Simulation summary

- CoSi₂ (fluorite, C1), Σ11 (113)[1-10] symmetric tilt GB, Ru on Si site, 1 solute atom per 0.94 nm²: PBEsol (remark: not checked against measurements; the solute relaxes over 1 Å off that site) segregation energy at the most stable site, relative to a substitutional site in bulk CoSi₂ (negative = favorable segregation) -1.18 eV
- atom of boron in place of silicon at the coincidence boundary between Si-terminated (111) CoSi₂ and Ta-terminated (0001) TaN of the WC structure type, interfacial solute density of one atom per 0.86 nm², 7:12 surface cells in coincidence at 10.9°, TaN side strained by -2.2% and -2.2%: PBEsol (remark: not checked against measurements; an idealized interface, with no sites tried inside the TaN) segregation energy at the most stable site, relative to a substitutional site in bulk CoSi₂ (negative = favorable segregation) -1.74 eV
- Ti substituting for Co at the coincidence interface of Si-terminated CoSi2(111) with β-Si3N4(0001), interfacial solute density of one atom per 0.49 nm², 4:1 surface cells in coincidence at 0°, Si₃N₄ side strained by -1.2% and -1.2%: PBEsol (remark: not checked against measurements; an idealized interface, with no sites tried inside the Si3N4) segregation energy at the most stable site, relative to a substitutional site in bulk CoSi₂ (negative = favorable segregation) -0.42 eV
- substitution of Si by Co at the coincidence interface formed by the Si-terminated (111) surface of CoSi₂ and the (0001) surface of Ti, substituting for Si 0.9 Å from the interface plane, one antisite atom per 0.86 nm², matched at 7:12 surface cells, rotated by 10.9°, Ti strained by -2.2% and -2.2%: r2SCAN (remark: not checked against measurements; an idealized interface, with no sites tried inside the Ti; the partner has distorted; the host has moments that may be an artifact; the interface was relaxed in a higher electronic state) energy change on moving the solute from a substitutional site in bulk CoSi₂ to the segregation site 0.21 eV
- substitution of Si by C at the coincidence interface formed by the Si-terminated (111) surface of CoSi₂ and the (0001) surface of Ru, substituting on the most compressed Si site, one solute atom per 0.86 nm², matched at 7:13 surface cells, rotated by 5.2°, Ru strained by 2% and 2%: r2SCAN (remark: not checked against measurements; an idealized interface, with no sites tried inside the Ru) energy change on moving the solute from a substitutional site in bulk CoSi₂ to the segregation site -0.63 eV
- Cl (Si site) at the Si-term. CoSi₂(111)/Si-term. 3C-SiC(111) coincidence interface, on the highest-compression Si site, 1 solute per 1.10 nm², 9:13 surface-cell ratio, 13.9° in-plane rotation, SiC under 1.5% and 1.5% strain: r2SCAN (remark: not checked against measurements; an idealized interface, with no sites tried inside the SiC) energy change on moving the solute from a substitutional site in bulk CoSi₂ to the segregation site 0.38 eV
- Co substituting for Si at the coincidence interface of Si-terminated CoSi2(111) with N-terminated wurtzite AlN(000-1), substituting on the most open Si site, one antisite atom per 1.10 nm², matched at 9:13 surface cells, rotated by 13.9°, AlN strained by 0.7% and 0.7%: r2SCAN (remark: not checked against measurements; an idealized interface, with no sites tried inside the AlN; the antisite atom relaxes over 1 Å off that site) energy change on moving the solute from a substitutional site in bulk CoSi₂ to the segregation site 0.67 eV
- Cl substituting for Co at the coincidence interface of Si-terminated CoSi2(111) with two sheets of graphene, one solute atom per 1.10 nm², matched at 3:7 surface cells, rotated by 10.9°, graphene strained by 0.1% and 0.1%: r2SCAN+rVV10 (remark: not checked against measurements; an idealized interface, with no sites tried inside the graphene; the solute relaxes over 1 Å off that site) segregation energy at the most stable site, relative to a substitutional site in bulk CoSi₂ (negative = favorable segregation) -3.10 eV